Computed values

tetragonal Ag2Sc [I4/mmm]; DFT-r2SCAN; (ρλ)_max (worst transport axis) 17.4 ×10⁻¹⁶ Ω m²
orthorhombic PtRh2Fe [Pmm2]; DFT-r2SCAN; (ρλ)_max (worst transport axis) 10.4 ×10⁻¹⁶ Ω m²; current spin polarization 1 %
γ-NiZrH3; DFT-r2SCAN; (ρλ)_max (worst transport axis) 18.0 ×10⁻¹⁶ Ω m²
tetragonal AuAg4Mg5 [P4/mmm]; DFT-r2SCAN; (ρλ)_max (worst transport axis) 11.0 ×10⁻¹⁶ Ω m²
tetragonal Ga4InCu3Y2 [P-4m2]; DFT-r2SCAN; (ρλ)_max (worst transport axis) 21.0 ×10⁻¹⁶ Ω m²
Sc6PdAs2Se3 [C2/m]; DFT-r2SCAN; (ρλ)_max (worst transport axis) 39.0 ×10⁻¹⁶ Ω m²
monoclinic AuPd4Se [C2/c]; DFT-r2SCAN; (ρλ)_max (worst transport axis) 16.4 ×10⁻¹⁶ Ω m²
hexagonal Ga3Au2Ba [P6/mmm]; DFT-r2SCAN; (ρλ)_max (worst transport axis) 13.0 ×10⁻¹⁶ Ω m²
V3AlC [Pnma]; DFT-r2SCAN; (ρλ)_max (worst transport axis) 35.8 ×10⁻¹⁶ Ω m²
Cs3P2 [C2/c]; r2SCAN+rVV10; (ρλ)_max (worst transport axis) 181 ×10⁻¹⁶ Ω m²; current spin polarization -100 %
orthorhombic MnCuGeS4 [Imma]; DFT-r2SCAN; (ρλ)_max (worst transport axis) 33.1 ×10⁻¹⁶ Ω m²; current spin polarization 15 %
tetragonal ZnTa [P4/mmm]; DFT-r2SCAN; (ρλ)_max (worst transport axis) 17.0 ×10⁻¹⁶ Ω m²